First-principles data

formula; case; theory; remark; result
Cu (110), bare; "MoCl5 adsorbed on a full inhibitor layer of butanethiol (bound by BuSH → C4H9S* + ½ H2; 5.6 per nm²), less one molecule per cell,, 1.08 nm² cell"; transition-state theory on r2SCAN+rVV10; "not checked against measurements; it binds more strongly between the inhibitors; the adsorbed precursor is ionized, so this holds only at about one per cell; with estimated vibrations"; "Arrhenius Ea for molecular desorption at 400 °C 1.47 eV; log10 of the pre-exponential for desorption of the adsorbed molecule without reaction, in s⁻¹, at 400 °C 16.8; log10 k_des (k_des in s⁻¹) for desorption of the intact molecule at 250 °C 2.6; log10 k_des (k_des in s⁻¹) for desorption of the intact molecule at 400 °C 5.8; log10 k_des (k_des in s⁻¹) for desorption of the intact molecule at 550 °C 7.8"
W (110), bare; "dicarbonyl(methylcyclopentadienyl)(nitrosyl)molybdenum adsorbed on a full inhibitor layer of aniline (bound by aniline → C6H6N* + ½ H2; 2.7 per nm²), 1.48 nm² cell"; transition-state theory on optB88-vdW//r2SCAN+rVV10; "not checked against measurements; with estimated vibrations"; "Arrhenius Ea for molecular desorption at 250 °C 0.86 eV; log10 k_des (k_des in s⁻¹) for desorption of the intact molecule at 150 °C 7.6; log10 k_des (k_des in s⁻¹) for desorption of the intact molecule at 250 °C 9.6; log10 k_des (k_des in s⁻¹) for desorption of the intact molecule at 350 °C 10.9"
Mo (110), bare; "MoO2Cl2 adsorbed on a full inhibitor layer of phenylphosphonic acid (bound by PhPO3H2 → PC6H6O3* + ½ H2; 2.0 per nm²), 1.54 nm² cell"; transition-state theory on rev-vdW-DF2//r2SCAN+rVV10; "not checked against measurements; with estimated vibrations"; "Arrhenius Ea for molecular desorption at 400 °C 1.95 eV; log10 k_des (k_des in s⁻¹) for desorption of the intact molecule at 250 °C -0.6; log10 k_des (k_des in s⁻¹) for desorption of the intact molecule at 400 °C 3.6; log10 k_des (k_des in s⁻¹) for desorption of the intact molecule at 550 °C 6.2"
TiN(111) with a full monolayer of O at the next-layer N lattice sites and 1/3 ML H bonded to O; bis(ethylbenzene)molybdenum adsorbed, 1.62 nm² cell; transition-state theory on rev-vdW-DF2//r2SCAN+rVV10; not checked against measurements; "Arrhenius Ea for molecular desorption at 250 °C 1.06 eV; log10 k_des (k_des in s⁻¹) for desorption of the intact molecule at 150 °C 5.8; log10 k_des (k_des in s⁻¹) for desorption of the intact molecule at 250 °C 8.3; log10 k_des (k_des in s⁻¹) for desorption of the intact molecule at 350 °C 9.9; log10 k_des (k_des in s⁻¹) for desorption of the intact molecule at 450 °C 11.0"